{"formula": "indium monofluoride", "sg": "Pbcm", "case": "Cl(i) center", "xc": "the study of a defect in HSE06 (with r²SCAN+rVV10's lattice and size correction)", "donor level below the CBM (HSE06) [eV]": 0.33, "HSE06 acceptor ionisation energy of the defect, measured from the top of the valence band [eV]": 0.61, "distance of the deepest charge transition level from the closer band edge, calculated with HSE06 [eV]": 0.33}
{"formula": "MgCdZn2Se4", "sg": "I-42m", "case": "P(i) center", "xc": "the study of a defect in HSE06 (with r²SCAN+rVV10's lattice and size correction)", "donor level below the CBM (HSE06) [eV]": 1.25, "HSE06 acceptor ionisation energy of the defect, measured from the top of the valence band [eV]": 1.64, "distance of the deepest charge transition level from the closer band edge, calculated with HSE06 [eV]": 1.19}
{"formula": "YScN2", "sg": "R-3m", "case": "Mo(Y) center", "xc": "a hydrogen-like model (on r²SCAN's band mass)", "remark": "a hydrogen-like estimate", "donor level below the CBM (HSE06) [eV]": 0.00, "distance of the deepest charge transition level from the closer band edge, calculated with HSE06 [eV]": 0.01}
{"formula": "Al2CO", "sg": "R-3m", "case": "interstitial Mg", "xc": "the study of a defect in HSE06 (with r²SCAN's lattice and size correction)", "donor level below the CBM (HSE06) [eV]": 0.48, "distance of the deepest charge transition level from the closer band edge, calculated with HSE06 [eV]": 0.73}
{"formula": "ordered Ga1.5Al0.5O3", "sg": "P-1", "case": "Mo(Al) center", "xc": "the study of a defect in HSE06 (with r²SCAN's lattice and size correction)", "donor level below the CBM (HSE06) [eV]": 0.85, "distance of the deepest charge transition level from the closer band edge, calculated with HSE06 [eV]": 1.93}
{"formula": "zinc silicate phase III", "case": "substitutional vanadium on the zinc site", "xc": "the study of a defect in HSE06 (with r²SCAN's lattice and size correction)", "donor level below the CBM (HSE06) [eV]": 0.80, "distance of the deepest charge transition level from the closer band edge, calculated with HSE06 [eV]": 1.01}
{"formula": "BaV8O21", "sg": "P-1", "case": "Rh on V's site", "xc": "the study of a defect in HSE06 (in r²SCAN's lattice)", "donor level below the CBM (HSE06) [eV]": 1.76, "HSE06 acceptor ionisation energy of the defect, measured from the top of the valence band [eV]": 1.83, "distance of the deepest charge transition level from the closer band edge, calculated with HSE06 [eV]": 0.73}
{"formula": "Sm2As4O9", "sg": "P-1", "case": "Si(As) center", "xc": "the study of a defect in HSE06 (with r²SCAN's lattice and size correction)", "remark": "4f levels left out", "donor level below the CBM (HSE06) [eV]": 1.23, "HSE06 acceptor ionisation energy of the defect, measured from the top of the valence band [eV]": 3.26, "distance of the deepest charge transition level from the closer band edge, calculated with HSE06 [eV]": 1.23}
{"formula": "Zn2Ti3O8", "sg": "P4_332", "case": "N(i) center", "xc": "the study of a defect in HSE06 (with r²SCAN's lattice and size correction)", "donor level below the CBM (HSE06) [eV]": 1.95, "HSE06 acceptor ionisation energy of the defect, measured from the top of the valence band [eV]": 2.80, "distance of the deepest charge transition level from the closer band edge, calculated with HSE06 [eV]": 2.15}
{"formula": "Cd2Ge2AsP3", "sg": "C2", "case": "Al(i) center", "xc": "the study of a defect in HSE06 (with r²SCAN's lattice and size correction)", "donor level below the CBM (HSE06) [eV]": 0.25, "HSE06 acceptor ionisation energy of the defect, measured from the top of the valence band [eV]": 1.26, "distance of the deepest charge transition level from the closer band edge, calculated with HSE06 [eV]": 0.63}
{"formula": "4H-silicon carbide", "sg": "P6_3mc", "case": "Te(Si) center", "xc": "the study of a defect in HSE06 (with r²SCAN's lattice and size correction)", "donor level below the CBM (HSE06) [eV]": 0.70, "distance of the deepest charge transition level from the closer band edge, calculated with HSE06 [eV]": 0.87}
{"formula": "Sm3NS3", "sg": "Pnma", "case": "interstitial Al", "xc": "a hydrogen-like model (on r²SCAN's band mass)", "remark": "a hydrogen-like estimate; 4f levels left out", "donor level below the CBM (HSE06) [eV]": 0.02, "distance of the deepest charge transition level from the closer band edge, calculated with HSE06 [eV]": 0.19}
{"formula": "Ba3W2O9", "sg": "R-3c", "case": "Lu(Ba) center", "xc": "the study of a defect in HSE06 (with r²SCAN's lattice and size correction)", "donor level below the CBM (HSE06) [eV]": 1.20, "HSE06 acceptor ionisation energy of the defect, measured from the top of the valence band [eV]": 3.92, "distance of the deepest charge transition level from the closer band edge, calculated with HSE06 [eV]": 1.20}
{"formula": "Zn2GeSiN4", "sg": "P2_1", "case": "Ga(Zn) center", "xc": "a hydrogen-like model (on r²SCAN's band mass)", "remark": "a hydrogen-like estimate", "donor level below the CBM (HSE06) [eV]": 0.04, "distance of the deepest charge transition level from the closer band edge, calculated with HSE06 [eV]": 0.04}
{"formula": "zinc-blende magnesium selenide", "sg": "F-43m", "case": "Ti(Mg) center", "xc": "the study of a defect in HSE06 (with r²SCAN+rVV10's lattice and size correction)", "donor level below the CBM (HSE06) [eV]": 1.63, "distance of the deepest charge transition level from the closer band edge, calculated with HSE06 [eV]": 1.63}
{"formula": "minium (red lead)", "case": "H(i) center", "xc": "the study of a defect in HSE06 (with r²SCAN's lattice and size correction)", "donor level below the CBM (HSE06) [eV]": 0.50, "HSE06 acceptor ionisation energy of the defect, measured from the top of the valence band [eV]": 1.71, "distance of the deepest charge transition level from the closer band edge, calculated with HSE06 [eV]": 0.50, "HSE06 formation energy of H_i⁺ at the VBM (H2 gas reference) [eV]": -1.26}
{"formula": "MgCd7Te8", "sg": "F-43m", "case": "V on Cd's site", "xc": "the study of a defect in HSE06 (with r²SCAN+rVV10's lattice and size correction)", "donor level below the CBM (HSE06) [eV]": 1.02, "distance of the deepest charge transition level from the closer band edge, calculated with HSE06 [eV]": 0.74}
{"formula": "ordered Hf0.75Zr0.25O2", "sg": "P1", "case": "Ti(Zr) center", "xc": "the study of a defect in HSE06 (with r²SCAN's lattice and size correction)", "donor level below the CBM (HSE06) [eV]": 4.87, "HSE06 acceptor ionisation energy of the defect, measured from the top of the valence band [eV]": 3.59, "distance of the deepest charge transition level from the closer band edge, calculated with HSE06 [eV]": 2.22}
{"formula": "GaNb(PO4)2(SO4)", "sg": "Cc", "case": "Ge on Ga's site", "xc": "the study of a defect in HSE06 (with r²SCAN's lattice and size correction)", "donor level below the CBM (HSE06) [eV]": 0.94, "distance of the deepest charge transition level from the closer band edge, calculated with HSE06 [eV]": 0.94}
{"formula": "Al4SbAs3", "sg": "P-43m", "case": "Te on As's site", "xc": "a hydrogen-like model (on r²SCAN+rVV10's band mass)", "remark": "a hydrogen-like estimate", "donor level below the CBM (HSE06) [eV]": 0.03, "distance of the deepest charge transition level from the closer band edge, calculated with HSE06 [eV]": 0.03}
{"formula": "XeTe2O2F10", "sg": "P21/c", "case": "As on Te's site", "xc": "the study of a defect in HSE06 (with r²SCAN+rVV10's lattice and size correction)", "donor level below the CBM (HSE06) [eV]": 4.51, "HSE06 acceptor ionisation energy of the defect, measured from the top of the valence band [eV]": 1.85, "distance of the deepest charge transition level from the closer band edge, calculated with HSE06 [eV]": 1.85}
{"formula": "CdInPS", "sg": "R3m", "case": "Cr(Cd) center", "xc": "the study of a defect in HSE06 (with r²SCAN+rVV10's lattice and size correction)", "donor level below the CBM (HSE06) [eV]": 1.33, "distance of the deepest charge transition level from the closer band edge, calculated with HSE06 [eV]": 0.24}
{"formula": "stibnite-type BiSbSe3", "case": "Bi(Se) center", "xc": "the study of a defect in HSE06 (with r²SCAN+rVV10's lattice and size correction)", "donor level below the CBM (HSE06) [eV]": 0.63, "HSE06 acceptor ionisation energy of the defect, measured from the top of the valence band [eV]": 0.81, "distance of the deepest charge transition level from the closer band edge, calculated with HSE06 [eV]": 0.63}
{"formula": "Sn2WO5", "sg": "P21/c", "case": "interstitial Cl", "xc": "the study of a defect in HSE06 (with r²SCAN+rVV10's lattice and size correction)", "donor level below the CBM (HSE06) [eV]": 1.17, "HSE06 acceptor ionisation energy of the defect, measured from the top of the valence band [eV]": 1.74, "distance of the deepest charge transition level from the closer band edge, calculated with HSE06 [eV]": 1.17}
{"formula": "Bi2O2(TeO3)", "sg": "Aem2", "case": "Nb(Bi) center", "xc": "the study of a defect in HSE06 (with r²SCAN+rVV10's lattice and size correction)", "donor level below the CBM (HSE06) [eV]": 1.07, "distance of the deepest charge transition level from the closer band edge, calculated with HSE06 [eV]": 1.07}
{"formula": "Mg3TeSe2", "sg": "Cc", "case": "Ga on Mg's site", "xc": "the study of a defect in HSE06 (with r²SCAN+rVV10's lattice and size correction)", "donor level below the CBM (HSE06) [eV]": 0.65, "HSE06 acceptor ionisation energy of the defect, measured from the top of the valence band [eV]": 2.62, "distance of the deepest charge transition level from the closer band edge, calculated with HSE06 [eV]": 0.65}
{"formula": "rock-salt zinc oxide", "case": "H(i) center", "xc": "a hydrogen-like model (on r²SCAN's band mass)", "remark": "a hydrogen-like estimate", "donor level below the CBM (HSE06) [eV]": 0.01, "distance of the deepest charge transition level from the closer band edge, calculated with HSE06 [eV]": 0.01}
{"formula": "Ba3V4O13", "sg": "C2/c", "case": "Cl(O) center", "xc": "the study of a defect in HSE06 (with r²SCAN's lattice and size correction)", "donor level below the CBM (HSE06) [eV]": 1.83, "distance of the deepest charge transition level from the closer band edge, calculated with HSE06 [eV]": 1.83}
{"formula": "strontium indate", "sg": "Pnma", "case": "Sn(In) center", "xc": "a hydrogen-like model (on r²SCAN's band mass)", "remark": "a hydrogen-like estimate", "donor level below the CBM (HSE06) [eV]": 0.02, "distance of the deepest charge transition level from the closer band edge, calculated with HSE06 [eV]": 0.02}
{"formula": "SrAl2S4", "sg": "Fddd", "case": "Lu on Sr's site", "xc": "the study of a defect in HSE06 (with r²SCAN's lattice and size correction)", "donor level below the CBM (HSE06) [eV]": 0.90, "HSE06 acceptor ionisation energy of the defect, measured from the top of the valence band [eV]": 3.91, "distance of the deepest charge transition level from the closer band edge, calculated with HSE06 [eV]": 0.90}
{"formula": "zinc-blende Ge0.5Si0.5", "case": "Se(Ge) center", "xc": "the study of a defect in HSE06 (with r²SCAN's lattice and size correction)", "donor level below the CBM (HSE06) [eV]": 0.22, "distance of the deepest charge transition level from the closer band edge, calculated with HSE06 [eV]": 0.46}
{"formula": "C6O3N6", "sg": "P6_3/m", "case": "Se(N) center", "xc": "the study of a defect in HSE06 (with r²SCAN+rVV10's lattice and size correction)", "donor level below the CBM (HSE06) [eV]": 2.22, "HSE06 acceptor ionisation energy of the defect, measured from the top of the valence band [eV]": 3.23, "distance of the deepest charge transition level from the closer band edge, calculated with HSE06 [eV]": 1.41}